DFT results

compound, symmetry, method, elastic constant (C11) [GPa], elastic constant (C12) [GPa], elastic constant (C13) [GPa], elastic constant (C33) [GPa], elastic constant (C44) [GPa], elastic constant (C66) [GPa]
ordered CaPd2As1.5P0.5, P-4m2, DFT (r2SCAN), 131, 77.4, 96.9, 153, 19.5, 19.4